Simulation summary

Calculations on an In atom (bonded to 5 O; 2.70 Å from the defect) at interstitial H (charge +1; as a hydroxyl; nearest metals In at 2.4 Å, Ga at 2.6 Å, In at 2.7 Å, In at 2.9 Å and Ga at 3.2 Å) in amorphous In-Ga oxide (In:Ga = 3:1) with LAK on r2SCAN geometries (remark: such values missed their lab check, which had only other elements; a learned potential made the glass) yield a ¹¹⁵In nuclear quadrupole coupling constant (C_Q) of -350 MHz. With DFT (r2SCAN), we obtain for an In atom (bonded to 5 O; 3.89 Å from the defect) at an O vacancy (charge +2; the missing O was bonded to 2 In and 1 Zn; nearest metals In at 1.9 Å, In at 2.3 Å, Zn at 2.4 Å, Ga at 3.4 Å and Ga at 3.5 Å) in amorphous InGaZnO$_{4}$ (a-InGaZnO$_{4}$) (remark: such values missed their lab check, which had only other elements; a learned potential made the glass; includes a lasting rearrangement of the glass) a ¹¹⁵In nuclear quadrupole coupling constant (C_Q) of 123 MHz and an electric field gradient asymmetry parameter of 0.80. Calculations on an In atom (bonded to 5 O; 3.92 Å from the defect) at interstitial H (charge -1; as H on metal; nearest metals Zn at 1.6 Å, Zn at 1.7 Å, In at 2.7 Å, Zn at 2.7 Å and In at 2.8 Å) in amorphous In-Zn oxide (In:Zn = 1:3) with HSE06 on r2SCAN geometries (remark: such values missed their lab check, which had only other elements; a learned potential made the glass; usually not the lowest form at this charge) yield a ¹¹⁵In nuclear quadrupole coupling constant (C_Q) of 275 MHz. Calculations on an In atom (bonded to 6 O at 2.14 to 2.28 Å) in amorphous In$_{2}$O$_{3}$ (a-In$_{2}$O$_{3}$) (pristine, quenched model 3) with LAK on r2SCAN geometries (remark: such values missed their lab check, which had only other elements; a learned potential made the glass) yield a ¹¹⁵In nuclear quadrupole coupling constant (C_Q) of 117 MHz. Calculations on an In atom (bonded to 5 O; to 6 O without the defect; 2.44 Å from the defect) at an O vacancy (charge +2; the missing O was bonded to 4 In; nearest metals In at 2.2 Å, In at 2.4 Å, In at 2.4 Å, In at 2.4 Å and Zn at 3.6 Å) in amorphous In-Ga-Zn oxide (In:Ga:Zn = 5:1:3) with DFT (r2SCAN) (remark: such values missed their lab check, which had only other elements; a learned potential made the glass) yield a ¹¹⁵In nuclear quadrupole coupling constant (C_Q) of -164 MHz and an electric field gradient asymmetry parameter of 0.67. With DFT (r2SCAN), we obtain for an In atom (bonded to 6 O; 3.80 Å from the defect) at interstitial H (charge -1; as H on metal; nearest metals In at 1.9 Å, In at 2.0 Å, In at 2.8 Å, In at 3.1 Å and In at 3.4 Å) in amorphous In-Ga-Zn oxide (In:Ga:Zn = 2:2:1) (remark: such values missed their lab check, which had only other elements; a learned potential made the glass; usually not the lowest form at this charge) a ¹¹⁵In nuclear quadrupole coupling constant (C_Q) of -179 MHz and an electric field gradient asymmetry parameter of 0.45. Calculations on an In atom (bonded to 6 O at 2.08 to 2.44 Å) in amorphous indium gallium zinc oxide with an atomic ratio of In:Ga:Zn = 4:1:1 (pristine, quenched model 4) with r2SCAN with semicore states (remark: such values missed their lab check, which had only other elements; a learned potential made the glass; the sign means little, as η is near 1) yield a ¹¹⁵In nuclear quadrupole coupling constant (C_Q) of 212 MHz. Calculations on an In atom (bonded to 5 O; 2.67 Å from the defect) at interstitial H (charge +1; as a hydroxyl; nearest metals In at 2.6 Å, In at 2.7 Å, In at 2.8 Å, Ga at 2.8 Å and In at 2.9 Å) in amorphous indium gallium zinc oxide with an atomic ratio of In:Ga:Zn = 3:1:2 with HSE06 on r2SCAN geometries (remark: such values missed their lab check, which had only other elements; a learned potential made the glass) yield a ¹¹⁵In nuclear quadrupole coupling constant (C_Q) of 172 MHz. With LAK on r2SCAN geometries, we obtain for an In atom (bonded to 6 O; to 5 O without the defect; 3.84 Å from the defect) at interstitial H (charge -1; as H on metal; nearest metals Ga at 1.5 Å, In at 2.3 Å, In at 2.9 Å, In at 3.1 Å and In at 3.3 Å) in amorphous indium gallium zinc oxide with an atomic ratio of In:Ga:Zn = 2:1:1 (remark: such values missed their lab check, which had only other elements; a learned potential made the glass; usually not the lowest form at this charge; includes a lasting rearrangement of the glass) a ¹¹⁵In nuclear quadrupole coupling constant (C_Q) of -161 MHz. With LAK on r2SCAN geometries, we obtain for an In atom (bonded to 6 O; 3.73 Å from the defect) at an O vacancy holding one H (charge -1; as H on metal; the missing O was bonded to 1 In and 2 Ga; nearest metals Ga at 1.9 Å, Ga at 2.0 Å, In at 2.2 Å, In at 3.1 Å and Ga at 3.2 Å) in a-InGaO (In:Ga = 1:1) (remark: such values missed their lab check, which had only other elements; a learned potential made the glass; it may ionize in a larger cell; metals trap two of the electrons, and in HSE06 such forms are almost never as stable as charge +1) a ¹¹⁵In nuclear quadrupole coupling constant (C_Q) of -157 MHz. With DFT (r2SCAN), we obtain for an In atom (bonded to 4 O; to 5 O without the defect; 3.68 Å from the defect) at interstitial H (charge +1; as a hydroxyl; nearest metals Ga at 2.5 Å, In at 2.7 Å, Zn at 2.7 Å, In at 2.9 Å and Ga at 2.9 Å) in amorphous In-Ga-Zn oxide (In:Ga:Zn = 1:2:1) (remark: such values missed their lab check, which had only other elements; a learned potential made the glass) a ¹¹⁵In nuclear quadrupole coupling constant (C_Q) of 183 MHz and an electric field gradient asymmetry parameter of 0.41. With LAK on r2SCAN geometries, we obtain for an In atom (bonded to 4 O at 2.04 to 2.07 Å) in a-InGaO (In:Ga = 2:1) (pristine, quenched model 1) (remark: such values missed their lab check, which had only other elements; a learned potential made the glass; the sign means little, as η is near 1) a ¹¹⁵In nuclear quadrupole coupling constant (C_Q) of 104 MHz. With DFT (r2SCAN), we obtain for an In atom (bonded to 6 O; 3.22 Å from the defect) at interstitial H (charge -1; as H on metal; nearest metals Zn at 1.7 Å, In at 2.0 Å, Zn at 2.7 Å, In at 2.8 Å and In at 3.2 Å) in a-InZnO (In:Zn = 2:1) (remark: such values missed their lab check, which had only other elements; a learned potential made the glass; usually not the lowest form at this charge) a ¹¹⁵In nuclear quadrupole coupling constant (C_Q) of -215 MHz and an electric field gradient asymmetry parameter of 0.25. With r2SCAN with semicore states, we obtain for an In atom (bonded to 5 O at 2.07 to 2.20 Å) in amorphous indium gallium zinc oxide with an atomic ratio of In:Ga:Zn = 5:1:6 (pristine, quenched model 1) (remark: such values missed their lab check, which had only other elements; a learned potential made the glass) a ¹¹⁵In nuclear quadrupole coupling constant (C_Q) of 204 MHz. Calculations on an In atom (bonded to 5 O; 3.75 Å from the defect) at interstitial H (charge -1; as a hydroxyl; nearest metals In at 2.6 Å, In at 2.7 Å, In at 2.9 Å, In at 2.9 Å and Ga at 3.2 Å) in amorphous In-Ga-Zn oxide (In:Ga:Zn = 3:2:1) with DFT (r2SCAN) (remark: such values missed their lab check, which had only other elements; a learned potential made the glass; it may ionize in a larger cell; metals trap two of the electrons, and in HSE06 such forms are almost never as stable as charge +1) yield a ¹¹⁵In nuclear quadrupole coupling constant (C_Q) of -344 MHz and an electric field gradient asymmetry parameter of 0.50. With r2SCAN with semicore states, we obtain for an In atom (bonded to 5 O at 2.07 to 2.23 Å) in amorphous indium gallium zinc oxide with an atomic ratio of In:Ga:Zn = 4:2:3 (pristine, quenched model 2) (remark: such values missed their lab check, which had only other elements; a learned potential made the glass; the sign means little, as η is near 1) a ¹¹⁵In nuclear quadrupole coupling constant (C_Q) of 181 MHz. With LAK on r2SCAN geometries, we obtain for an In atom (bonded to 4 O; to 5 O without the defect; 3.94 Å from the defect) at an O vacancy holding one H (charge -1; as H on metal; the missing O was bonded to 3 In; nearest metals In at 2.1 Å, In at 2.1 Å, In at 3.1 Å, In at 3.6 Å and Ga at 3.7 Å) in amorphous indium gallium zinc oxide with an atomic ratio of In:Ga:Zn = 10:1:1 (remark: such values missed their lab check, which had only other elements; a learned potential made the glass; it may ionize in a larger cell; metals trap two of the electrons, and in HSE06 such forms are almost never as stable as charge +1; includes a lasting rearrangement of the glass) a ¹¹⁵In nuclear quadrupole coupling constant (C_Q) of -164 MHz. Calculations on an In atom (neighbours O at 2.07, 2.10, 2.11, 2.23 and 2.36 Å; nearest metal In at 3.10 Å; 1.95 Å from the defect) at an O vacancy (charge +2; the missing O was bonded to 2 In and 1 Zn; nearest metals In at 1.9 Å, Zn at 2.0 Å, In at 2.2 Å, In at 3.0 Å and In at 3.2 Å) in amorphous In-Zn oxide (In:Zn = 5:1) with LAK on r2SCAN geometries (remark: such values missed their lab check, which had only other elements; a learned potential made the glass; the structure isn't a minimum in HSE06; the sign means little, as η is near 1) yield a ¹¹⁵In nuclear quadrupole coupling constant (C_Q) of 277 MHz and an electric field gradient asymmetry parameter of 0.98. Calculations on an In atom (bonded to 5 O; 3.85 Å from the defect) at an O vacancy (charge +2; the missing O was bonded to 2 In, 1 Ga and 1 Zn; nearest metals Zn at 1.9 Å, Ga at 2.0 Å, In at 2.4 Å, In at 2.6 Å and Ga at 3.3 Å) in amorphous indium gallium zinc oxide with an atomic ratio of In:Ga:Zn = 2:1:2 with DFT (r2SCAN) (remark: such values missed their lab check, which had only other elements; a learned potential made the glass; the sign means little, as η is near 1) yield a ¹¹⁵In nuclear quadrupole coupling constant (C_Q) of -145 MHz and an electric field gradient asymmetry parameter of 0.97. Calculations on an In atom (bonded to 6 O at 2.07 to 2.39 Å) in a-InGaO (In:Ga = 1:5) (pristine, quenched model 2) with LAK on r2SCAN geometries (remark: such values missed their lab check, which had only other elements; a learned potential made the glass) yield a ¹¹⁵In nuclear quadrupole coupling constant (C_Q) of 242 MHz. With HSE06 on r2SCAN geometries, we obtain for an In atom (bonded to 6 O; 3.44 Å from the defect) at interstitial H (charge -1; as H on metal; nearest metals In at 1.8 Å, Ga at 1.8 Å, In at 3.1 Å, Ga at 3.1 Å and In at 3.4 Å) in amorphous indium gallium zinc oxide with an atomic ratio of In:Ga:Zn = 3:1:1 (remark: such values missed their lab check, which had only other elements; a learned potential made the glass; usually not the lowest form at this charge) a ¹¹⁵In nuclear quadrupole coupling constant (C_Q) of -151 MHz. With DFT (r2SCAN), we obtain for an In atom (bonded to 5 O; 3.35 Å from the defect) at an O vacancy (charge +2; the missing O was bonded to 2 Ga and 1 Zn; nearest metals Ga at 1.7 Å, Zn at 1.9 Å, Ga at 1.9 Å, Zn at 3.3 Å and In at 3.3 Å) in amorphous indium gallium zinc oxide with an atomic ratio of In:Ga:Zn = 1:1:2 (remark: such values missed their lab check, which had only other elements; a learned potential made the glass; the structure isn't a minimum in HSE06; includes a lasting rearrangement of the glass) a ¹¹⁵In nuclear quadrupole coupling constant (C_Q) of -396 MHz and an electric field gradient asymmetry parameter of 0.29. With HSE06 on r2SCAN geometries, we obtain for an In atom (with a share of the trapped electrons; neighbours O at 2.20, 2.28 and 2.34 Å; nearest metal Ga at 3.21 Å; 1.92 Å from the defect) at an O vacancy (charge 0; the missing O was bonded to 2 In, 1 Ga and 1 Zn; nearest metals In at 1.9 Å, In at 2.2 Å, Ga at 2.4 Å, Zn at 3.0 Å and Zn at 3.4 Å) in amorphous indium gallium zinc oxide with an atomic ratio of In:Ga:Zn = 2:1:3 (remark: such values missed their lab check, which had only other elements; a learned potential made the glass; includes a lasting rearrangement of the glass) a ¹¹⁵In nuclear quadrupole coupling constant (C_Q) of -296 MHz and an electric field gradient asymmetry parameter of 0.54. With LAK on r2SCAN geometries, we obtain for an In atom (bonded to 6 O; 3.35 Å from the defect) at an O vacancy holding one H (charge -1; as H on metal; the missing O was bonded to 2 In and 1 Zn; nearest metals In at 1.6 Å, In at 1.8 Å, Zn at 2.3 Å, In at 3.2 Å and In at 3.3 Å) in a-InZnO (In:Zn = 1:1) (remark: such values missed their lab check, which had only other elements; a learned potential made the glass; the structure isn't a minimum in HSE06; it may ionize in a larger cell; metals trap two of the electrons, and in HSE06 such forms are almost never as stable as charge +1) a ¹¹⁵In nuclear quadrupole coupling constant (C_Q) of -163 MHz.